{"compound": "V1 W1", "space_group": "Cmmm, no. 65", "method": "DFT (PBEsol)", "net spin moment [μ_B/atom]": 0.00}
{"compound": "Bi1 Sb1 Th1", "space_group": "I4/mmm, no. 139", "method": "r2SCAN+rVV10", "net spin moment [μ_B/atom]": 0.00}